Calculations on a Si atom (bonded to 4 Si at 2.31 to 2.47 Å; 0.0 Å from the defect's centre; 0.5 Å into the Si from the Si/SiO2 interface at the channel's upper face) at a Si dangling bond (backed by three Si) (charge -1; 0.5 Å into the Si from the Si/SiO2 interface at the channel's upper face) in a stack of film of HfO₂ on nitrided-SiO₂/Si(001) with r2SCAN ΔSCF on HSE06 geometries (remark: atoms' shifts narrowly missed their lab check; one small model of the interface; the frozen core made Si's shifts 12% too large in test molecules) yield a binding-energy shift of the Si 2p photoemission line from its mean position in the defect-free Si interior of -0.92 eV.
With optB88-vdW//rev-vdW-DF2, we obtain for the IrF₄/Ir(211) adsorption system (remark: the same calculation in rev-vdW-DF2 missed its lab check on binding energies; some starts fell apart, so it may be short-lived) a Gibbs adsorption energy within the harmonic approximation at 200 °C and 10 Pa of -2.06 eV, a Gibbs adsorption energy within the harmonic approximation at 300 °C and 10 Pa of -1.80 eV and a Gibbs adsorption energy within the harmonic approximation at 400 °C and 10 Pa of -1.54 eV.
Calculations on the reaction SiHCl(g) + H* → SiH2Cl* (insertion in a surface bond) at a surface C atom at a step's edge on 4H-SiC(0001) with bilayer steps and an adsorbed H layer (2.62 nm² surface cell) with rev-vdW-DF2//r2SCAN+rVV10 (remark: not checked against measurements) yield an adsorption energy prior to reaction, negative for binding of -0.63 eV and a ΔE_rxn from the separated reactants to the product of -1.70 eV.
With r2SCAN+rVV10, we obtain for the reaction SiH4 → SiH3* + H* (dissociative adsorption) on bare Rh(111) (0.99 nm² cell) (remark: not checked against measurements; other bonds change too; r2SCAN+rVV10's magnetism here may be an artefact) a ΔE_rxn from the separated reactants to the product of -3.89 eV.